a regular O atom near the interface of Al2O3 on As-terminated In0.5Ga0.5As(001) (1.5 Å into the amorphous Al2O3 from interface 1, the upper As-terminated (001) face of In0.5Ga0.5As against Al2O3, total charge +1, reaction: H in a bond of the channel → H on the interface's O) was studied in r²SCAN (remark: one path at one site in one model; an end point may not be fully relaxed; more than one step, with one saddle converged; the path dips below its start; the reactants have a lower arrangement; only H's modes are counted; not checked against measurements), where its zero-point correction to the forward barrier (with hydrogen) equals -0.068 eV, its zero-point correction to the forward barrier (with deuterium) equals -0.048 eV, its zero-point correction to the reverse barrier (with hydrogen) equals -0.174 eV, its zero-point correction to the reverse barrier (with deuterium) equals -0.123 eV, its zero-point correction to the reaction energy (with hydrogen) equals 0.106 eV and its zero-point correction to the reaction energy (with deuterium) equals 0.075 eV.